Simulation summary

compound; space group; case; theory; remark; result
C5 Ge1 Si4; R3m, rhombohedral; using the SnSi4C5 cell parameters; PBEsol; -; "mean nearest-neighbour distance 1.936 Å; mean distance d_avg of the 4 nearest atoms from the Ge site 1.989 Å"
Al2 Ga1 In1 P4; R3m, rhombohedral; -0.75% (10-10) biaxial strain; PBEsol; -; V/N 21.3 Å^3/atom
AgGaSSe; -; sheet; HSEsol; doubtful: this k-mesh is coarse for a metal; work function Φ 6.00 eV
Ge1 O4 Ti1; Cmmm, orthorhombic; using the GeSiO4 cell parameters; GW (G₀W₀@PBE); -; computed lowest direct band-gap energy E_dir 3.421 eV